Computed values

formula & symmetry & case & theory & result \\
\hline
anti-Th3P4-type Y$_{4}$Sb$_{3}$(211) & - & top layer Y, then Y and Sb and, on the other side, top layer Y, then Sb & r2SCAN+rVV10 & mean surface energy γ 1.17 J/m²; mean tensile surface stress averaged over in-plane directions 0.5 N/m \\
Zr2Ru3Sb2 & R3m & (10-11) surface, ending in half a plane of Sb over Ru, Zr, Ru, Sb and Ru and, on the other side, ending in half a plane of Sb over Zr & r2SCAN & mean surface energy γ 1.99 J/m²; mean tensile surface stress averaged over in-plane directions 1.9 N/m \\
La$_{4}$NiSn$_{8}$ intermetallic & #25 & (100) face, top layer La$_{2}$NiSn$_{4}$, then La$_{2}$Sn$_{4}$ and, on the other side, top layer La$_{2}$Sn$_{4}$, then La$_{2}$NiSn$_{4}$ & r2SCAN & mean surface energy γ 0.87 J/m²; mean tensile surface stress averaged over in-plane directions 0.9 N/m \\
calcium yttrium titanium oxide Ca$_{3}$YTi$_{4}$O$_{12}$ & #6 & (001) face, top layer 2 O, then Y and, on the other side, top layer 2 O, then Ca & r2SCAN & mean surface energy γ 1.38 J/m²; mean tensile surface stress averaged over in-plane directions 0.0 N/m \\
Y$_{2}$Pt intermetallic & #62 & (100) face, top layer Y, then Pt and, on the other side, top layer Y, then Y & r2SCAN & mean surface energy γ 1.23 J/m²; mean tensile surface stress averaged over in-plane directions 2.0 N/m \\
Ti5NbPt2 & P-4m2 & (001) surface, ending in Ti over Ti2Pt and, on the other side, ending in Ti2Pt over Nb & r2SCAN & mean surface energy γ 2.36 J/m²; mean tensile surface stress averaged over in-plane directions 2.7 N/m \\
ZrMn6Sn6 & P6/mmm & (10-10) surface, ending in half a plane of Sn over 4 Mn and, on the other side, ending in half a plane of Sn over ZrMn2Sn2 & r2SCAN & mean surface energy γ 1.09 J/m²; mean tensile surface stress averaged over in-plane directions 0.9 N/m \\
calcium arsenide CaAs & #189 & (0001) face, top layer As, then 3 Ca and, on the other side, top layer 2 As, then 3 Ca & r2SCAN+rVV10 & mean surface energy γ 1.07 J/m²; mean tensile surface stress averaged over in-plane directions -0.1 N/m \\
Sc$_{4}$CSb$_{2}$(101) & #139 & top layer Sc, then ScC and, on the other side, top layer Sb, then Sc & r2SCAN & mean surface energy γ 1.23 J/m²; mean tensile surface stress averaged over in-plane directions 1.2 N/m \\
NdCo₁₂B₆ & R3̄m & (112̄0) surface plane, top layer 3 Co, then 2 Co and, on the other side, top layer NdCo₂B₂, then 3 Co & r2SCAN & mean surface energy γ 2.60 J/m²; mean tensile surface stress averaged over in-plane directions 1.2 N/m \\
yttrium cobalt boride YCo$_{12}$B$_{6}$ & #166 & (02$\bar{2}$1) face, top layer Y, then 2 Co and, on the other side, top layer 2 Co, then Co$_{2}$B & r2SCAN & mean surface energy γ 2.42 J/m²; mean tensile surface stress averaged over in-plane directions 1.8 N/m \\
wilkmanite (Ni3Se4) & C2/m & (20-1) surface, ending in Se over Ni and, on the other side, ending in Ni over Se & r2SCAN & mean surface energy γ 0.54 J/m²; mean tensile surface stress averaged over in-plane directions 2.1 N/m \\
V6CoGa & Pm-3 & (111) surface, ending in Ga over 3 V and, on the other side, ending in 3 V over Co & r2SCAN & mean surface energy γ 2.75 J/m²; mean tensile surface stress averaged over in-plane directions 2.4 N/m \\
NbH & Cccm & (110) surface, ending in Nb over NbH2 and, on the other side, ending in NbH2 over Nb & r2SCAN & mean surface energy γ 2.26 J/m²; mean tensile surface stress averaged over in-plane directions 1.6 N/m \\
Mn$_{2}$TaAl intermetallic & #225 & (111) face, top layer half a plane of Mn, then Ta and, on the other side, top layer half a plane of Mn, then Al & r2SCAN & mean surface energy γ 2.33 J/m²; mean tensile surface stress averaged over in-plane directions 1.1 N/m \\
SrLaRh$_{4}$ intermetallic & #216 & (110) face, top layer 2 Rh, then SrLaRh$_{2}$ and, on the other side, top layer SrLaRh$_{2}$, then 2 Rh & r2SCAN & mean surface energy γ 1.59 J/m²; mean tensile surface stress averaged over in-plane directions 1.3 N/m \\
tungsten nickel boride W$_{2}$NiB$_{2}$ & #71 & (011) face, top layer Ni, then WB and, on the other side, top layer WB, then WB & r2SCAN & mean surface energy γ 3.75 J/m²; mean tensile surface stress averaged over in-plane directions 4.0 N/m \\
chromium palladium phosphide CrPdP & #189 & (0001) face, top layer Cr$_{3}$P, then Pd$_{3}$P$_{2}$ and, on the other side, top layer Pd$_{3}$P$_{2}$, then Cr$_{3}$P & r2SCAN & mean surface energy γ 1.42 J/m²; mean tensile surface stress averaged over in-plane directions 1.1 N/m \\
Y$_{3}$Ag$_{4}$Sn$_{4}$ intermetallic & #71 & (001) face, top layer Y, then 2 Ag and, on the other side, top layer YSn$_{2}$, then Y & r2SCAN & mean surface energy γ 1.17 J/m²; mean tensile surface stress averaged over in-plane directions 1.3 N/m \\
SnVO(PO4) & P-1 & (001) surface, ending in half a plane of SnO over SnO and, on the other side, ending in half a plane of SnO over O & r2SCAN+U & mean surface energy γ 0.62 J/m²; E$_{CBM}$ − E$_{SS}$ (lowest unoccupied surface state) 0.14 eV; mean tensile surface stress averaged over in-plane directions 0.3 N/m \\
BaSr2Ca & Fm-3m & (100) surface, ending in 2 Sr over BaCa and, on the other side, ending in BaCa over 2 Sr & r2SCAN & mean surface energy γ 0.39 J/m²; mean tensile surface stress averaged over in-plane directions 0.5 N/m \\
D024 TiPd3 & P63/mmc & (10-10) surface, ending in 2 Pd over Ti2Pd2 and, on the other side, ending in TiPd over 4 Pd & r2SCAN & mean surface energy γ 1.93 J/m²; mean tensile surface stress averaged over in-plane directions 1.8 N/m \\
Ti$_{2}$MnGa intermetallic & #123 & (101) face, top layer Ti, then Ga and, on the other side, top layer Mn, then Ti & r2SCAN & mean surface energy γ 2.44 J/m²; mean tensile surface stress averaged over in-plane directions 2.2 N/m \\
AsS$_{2}$(11$\bar{1}$) & #4 & top layer S, then AsS and, on the other side, top layer S, then AsS and 2 S & r2SCAN+rVV10 & mean surface energy γ 0.22 J/m²; mean tensile surface stress averaged over in-plane directions 0.0 N/m \\
vanadium nitride V$_{8}$N & #136 & (110) face, top layer half a plane of V, then 2 V and, on the other side, top layer half a plane of V, then V$_{4}$N$_{2}$ & r2SCAN & mean surface energy γ 2.81 J/m²; mean tensile surface stress averaged over in-plane directions 2.6 N/m \\
antiperovskite CuCo$_{3}$N(100) & - & top layer Co$_{2}$N, then CoCu and, on the other side, top layer CoCu, then Co$_{2}$N & r2SCAN & mean surface energy γ 2.02 J/m²; mean tensile surface stress averaged over in-plane directions 3.0 N/m \\
CoPd$_{2}$Pt$_{2}$ intermetallic & #139 & (101) face, top layer Co, then Pd and, on the other side, top layer Pd, then Pt & r2SCAN & mean surface energy γ 1.95 J/m²; mean tensile surface stress averaged over in-plane directions 1.7 N/m \\
SnZnCuAgTe$_{4}$(001) & #82 & top layer AgCu, then 2 Te and, on the other side, top layer 2 Te, then ZnSn & r2SCAN+rVV10 & mean surface energy γ 0.58 J/m²; mean tensile surface stress averaged over in-plane directions 0.4 N/m \\
zirconium copper oxide Zr$_{6}$CuO & #2 & (010) face, top layer Cu, then Zr and, on the other side, top layer Zr, then Zr and Zr & r2SCAN & mean surface energy γ 1.78 J/m²; mean tensile surface stress averaged over in-plane directions 1.1 N/m \\
15R-ZnS & R3m & (01-12) surface, ending in half a plane of S over Zn, S and Zn and, on the other side, ending in half a plane of S over Zn, S, Zn and S & r2SCAN & mean surface energy γ 0.72 J/m²; filled surface-state position with respect to the VB maximum 0.70 eV; E$_{CBM}$ − E$_{SS}$ (lowest unoccupied surface state) 0.18 eV; mean tensile surface stress averaged over in-plane directions 0.0 N/m \\
BaBi$_{2}$ intermetallic & #11 & (001) face, top layer Bi, then Bi and, on the other side, top layer Ba, then Bi & r2SCAN+rVV10 & mean surface energy γ 0.78 J/m²; mean tensile surface stress averaged over in-plane directions -0.1 N/m \\
L21 SnTiNi$_{2}$(111) & - & top layer Ti, then Ni and, on the other side, top layer Ni, then Sn & r2SCAN & mean surface energy γ 1.87 J/m²; mean tensile surface stress averaged over in-plane directions 1.2 N/m \\